Computed values

- zinc-blende BN, substitutional As impurity at the B site (AsB), neutral charge state: HSE06 (remark: from a small supercell, whose images affect the defect strongly) on-site force constant of As along the softest direction 27.9 eV/Å², intermediate principal value of the onsite force-constant tensor Φ_ii of the arsenic atom 45.3 eV/Å², maximum principal value of the onsite force-constant tensor Φ_ii of the arsenic atom 45.3 eV/Å²
- bixbyite In2O3 [Ia-3], interstitial As, charge +3: r²SCAN (remark: rough, as an atom is too loosely held to be harmonic) on-site force constant of As along the softest direction 24.2 eV/Å², intermediate principal value of the onsite force-constant tensor Φ_ii of the arsenic atom 24.2 eV/Å², maximum principal value of the onsite force-constant tensor Φ_ii of the arsenic atom 28.5 eV/Å²